Computed values

When Ba5Mg6Sr [Immm, No. 71] is calculated with DFT-r2SCAN, the unscreened Drude ħω_p is 3.17 eV, the smallest principal value of unscreened ħω_p is 3.10 eV, the energy of the lowest-lying plasmon is 7.45 eV, the localised surface plasmon Q factor (−ε1/ε2) for 633 nm light is 0.15, the solar absorptance at zero transmittance is 41 % and the visible transmittance T_vis at a film thickness of 10 nm is 35 %.

We ran DFT-r2SCAN on BaGaIrZn2 [P4/mmm, No. 123] and found that its unscreened Drude ħω_p is 3.06 eV, its smallest principal value of unscreened ħω_p is 3.00 eV, its energy of the lowest-lying plasmon is 12.34 eV, its solar absorptance at zero transmittance is 63 %, its visible transmittance T_vis at a film thickness of 10 nm is 35 % and its width of the photon-energy range with hyperbolic dispersion is 0.00 eV.

When Y3Pt12Sn [P4/mmm] is calculated with DFT-r2SCAN, the unscreened Drude ħω_p is 3.51 eV, the smallest principal value of unscreened ħω_p is 2.85 eV, the energy of the lowest-lying plasmon is 12.91 eV, the solar absorptance at zero transmittance is 43 %, the visible transmittance T_vis at a film thickness of 10 nm is 14 % and the width of the photon-energy range with hyperbolic dispersion is 0.00 eV.

When Cu2InSn2 [C2/c, No. 15] is calculated with DFT-r2SCAN, the unscreened Drude ħω_p is 5.54 eV, the smallest principal value of unscreened ħω_p is 5.40 eV, the energy of the lowest-lying plasmon is 12.90 eV, the localised surface plasmon Q factor (−ε1/ε2) for 633 nm light is 1.1, the solar absorptance at zero transmittance is 20 % and the visible transmittance T_vis at a film thickness of 10 nm is 14 %.

When BaCu2Mg [P63/mmc, No. 194] is calculated with DFT-r2SCAN, the unscreened Drude ħω_p is 4.46 eV, the smallest principal value of unscreened ħω_p is 3.35 eV, the energy of the lowest-lying plasmon is 8.06 eV, the localised surface plasmon Q factor (−ε1/ε2) for 633 nm light is 1.0, the solar absorptance at zero transmittance is 36 % and the visible transmittance T_vis at a film thickness of 10 nm is 50 %.

When Ca2Cu7Ga3 [P2/m, No. 10] is calculated with DFT-r2SCAN, the unscreened Drude ħω_p is 6.17 eV, the smallest principal value of unscreened ħω_p is 5.08 eV, the energy of the lowest-lying plasmon is 12.86 eV, the localised surface plasmon Q factor (−ε1/ε2) for 633 nm light is 1.5, the solar absorptance at zero transmittance is 26 % and the visible transmittance T_vis at a film thickness of 10 nm is 44 %.

We ran DFT-r2SCAN on PdSc6Te2 [P-62m, No. 189] and found that its unscreened Drude ħω_p is 2.10 eV, its smallest principal value of unscreened ħω_p is 1.22 eV, its energy of the lowest-lying plasmon is 15.07 eV, its localised surface plasmon Q factor (−ε1/ε2) for 633 nm light is 0.16, its solar absorptance at zero transmittance is 48 % and its visible transmittance T_vis at a film thickness of 10 nm is 38 %.

We ran DFT-r2SCAN on P3Rh5Sr [Cmcm, No. 63] and found that its unscreened Drude ħω_p is 2.05 eV, its smallest principal value of unscreened ħω_p is 1.88 eV, its energy of the lowest-lying plasmon is 17.54 eV, its solar absorptance at zero transmittance is 46 %, its visible transmittance T_vis at a film thickness of 10 nm is 21 % and its width of the photon-energy range with hyperbolic dispersion is 0.00 eV.

When Al3AuIr2Zr3 [P-62m, No. 189] is calculated with DFT-r2SCAN, the unscreened Drude ħω_p is 3.46 eV, the smallest principal value of unscreened ħω_p is 0.97 eV, the energy of the lowest-lying plasmon is 16.48 eV, the solar absorptance at zero transmittance is 43 %, the visible transmittance T_vis at a film thickness of 10 nm is 17 % and the width of the photon-energy range with hyperbolic dispersion is 0.51 eV.

We ran DFT-r2SCAN on Al5Ba2Ga3 [P-4m2, No. 115] and found that its unscreened Drude ħω_p is 3.61 eV, its smallest principal value of unscreened ħω_p is 1.85 eV, its energy of the lowest-lying plasmon is 12.00 eV, its solar absorptance at zero transmittance is 40 %, its visible transmittance T_vis at a film thickness of 10 nm is 13 % and its width of the photon-energy range with hyperbolic dispersion is 0.03 eV.

When HfMgSnZn [Pmmm, No. 47] is calculated with DFT-r2SCAN, the unscreened Drude ħω_p is 5.48 eV, the smallest principal value of unscreened ħω_p is 5.04 eV, the energy of the lowest-lying plasmon is 14.59 eV, the solar absorptance at zero transmittance is 43 %, the visible transmittance T_vis at a film thickness of 10 nm is 21 % and the width of the photon-energy range with hyperbolic dispersion is 0.00 eV.

When Hf2N6Ti3Zr [C2/m, No. 12] is calculated with DFT-r2SCAN, the unscreened Drude ħω_p is 6.61 eV, the smallest principal value of unscreened ħω_p is 6.35 eV, the energy of the lowest-lying plasmon is 15.32 eV, the localised surface plasmon Q factor (−ε1/ε2) for 633 nm light is 3.3, the solar absorptance at zero transmittance is 21 % and the visible transmittance T_vis at a film thickness of 10 nm is 64 %.

We ran DFT-r2SCAN on B2GeNi6 [Immm, No. 71] and found that its unscreened Drude ħω_p is 2.96 eV, its smallest principal value of unscreened ħω_p is 2.84 eV, its energy of the lowest-lying plasmon is 21.58 eV, its localised surface plasmon Q factor (−ε1/ε2) for 633 nm light is 0.29, its solar absorptance at zero transmittance is 37 % and its visible transmittance T_vis at a film thickness of 10 nm is 26 %.

When C2NZr8 [C2/m, No. 12] is calculated with DFT-r2SCAN, the unscreened Drude ħω_p is 2.60 eV, the smallest principal value of unscreened ħω_p is 2.28 eV, the energy of the lowest-lying plasmon is 16.60 eV, the solar absorptance at zero transmittance is 46 %, the visible transmittance T_vis at a film thickness of 10 nm is 28 % and the width of the photon-energy range with hyperbolic dispersion is 0.00 eV.

We ran r2SCAN+rVV10 on Ag3Ba2Bi4Ca [P-4m2, No. 115] and found that its unscreened Drude ħω_p is 3.76 eV, its smallest principal value of unscreened ħω_p is 0.45 eV, its energy of the lowest-lying plasmon is 10.76 eV, its solar absorptance at zero transmittance is 53 %, its visible transmittance T_vis at a film thickness of 10 nm is 30 % and its width of the photon-energy range with hyperbolic dispersion is 0.83 eV.

We ran DFT-r2SCAN on Er6Zn23 [Fm-3m] and found that its unscreened Drude ħω_p is 3.37 eV, its energy of the lowest-lying plasmon is 13.01 eV, its localised surface plasmon Q factor (−ε1/ε2) for 633 nm light is 0.20, its solar absorptance at zero transmittance is 37 %, its visible transmittance T_vis at a film thickness of 10 nm is 18 % and its absorptive part ε2 of the interband dielectric function averaged from 800 to 2500 nm is 46.

We ran DFT-r2SCAN on CoMgRuTa [F-43m, No. 216] and found that its unscreened Drude ħω_p is 2.28 eV, its energy of the lowest-lying plasmon is 16.14 eV, its solar absorptance at zero transmittance is 46 %, its visible transmittance T_vis at a film thickness of 10 nm is 20 % and its absorptive part ε2 of the interband dielectric function averaged from 800 to 2500 nm is 37.

When Cu5Zn4 [I4/mmm, No. 139] is calculated with DFT-r2SCAN, the unscreened Drude ħω_p is 9.44 eV, the energy of the lowest-lying plasmon is 11.80 eV, the localised surface plasmon Q factor (−ε1/ε2) for 633 nm light is 4.2, the solar absorptance at zero transmittance is 17 %, the visible transmittance T_vis at a film thickness of 10 nm is 43 % and the width of the photon-energy range with hyperbolic dispersion is 0.00 eV.

When Pd3Te4V [R3m, No. 160] is calculated with r2SCAN+rVV10, the unscreened Drude ħω_p is 2.57 eV, the smallest principal value of unscreened ħω_p is 2.10 eV, the energy of the lowest-lying plasmon is 16.19 eV, the solar absorptance at zero transmittance is 55 %, the visible transmittance T_vis at a film thickness of 10 nm is 36 % and the width of the photon-energy range with hyperbolic dispersion is 0.00 eV.

When Dy2InNi2 [Cmmm, No. 65] is calculated with DFT-r2SCAN, the unscreened Drude ħω_p is 4.43 eV, the smallest principal value of unscreened ħω_p is 2.75 eV, the energy of the lowest-lying plasmon is 12.69 eV, the localised surface plasmon Q factor (−ε1/ε2) for 633 nm light is 0.38, the solar absorptance at zero transmittance is 40 % and the visible transmittance T_vis at a film thickness of 10 nm is 30 %.

We ran DFT-r2SCAN on AgLaYZn [F-43m, No. 216] and found that its unscreened Drude ħω_p is 3.86 eV, its energy of the lowest-lying plasmon is 5.25 eV, its localised surface plasmon Q factor (−ε1/ε2) for 633 nm light is 0.25, its solar absorptance at zero transmittance is 42 %, its visible transmittance T_vis at a film thickness of 10 nm is 37 % and its absorptive part ε2 of the interband dielectric function averaged from 800 to 2500 nm is 33.

When Laves phase Bi2Rb is calculated with r2SCAN+rVV10, the unscreened Drude ħω_p is 6.47 eV, the energy of the lowest-lying plasmon is 3.78 eV, the extent of the optically clear region above the plasmon energy is 0.00 eV, the localised surface plasmon Q factor (−ε1/ε2) for 633 nm light is 5.0, the solar absorptance at zero transmittance is 13 % and the visible transmittance T_vis at a film thickness of 10 nm is 59 %.

We ran DFT-r2SCAN on La3Ir2Pd2Sn4 [Immm] and found that its unscreened Drude ħω_p is 2.72 eV, its smallest principal value of unscreened ħω_p is 2.31 eV, its energy of the lowest-lying plasmon is 12.06 eV, its solar absorptance at zero transmittance is 50 %, its visible transmittance T_vis at a film thickness of 10 nm is 33 % and its width of the photon-energy range with hyperbolic dispersion is 0.00 eV.

We ran DFT-r2SCAN on hexagonal close-packed Tm and found that its unscreened Drude ħω_p is 3.44 eV, its smallest principal value of unscreened ħω_p is 3.21 eV, its energy of the lowest-lying plasmon is 7.44 eV, its solar absorptance at zero transmittance is 47 %, its visible transmittance T_vis at a film thickness of 10 nm is 24 % and its width of the photon-energy range with hyperbolic dispersion is 0.00 eV.